Computed values

formula & symmetry & system & functional & frequency of the lowest Γ-point optical mode (negative values denote imaginary frequencies) [cm⁻¹] \\
\hline
ordered Ge0.125Si0.875 & #35 & at 3 GPa & PET-OMAD-S (machine-learned potential) & 89.32 \\
W2Se3O & - & atomically thin sheet & PBE & 110.4 \\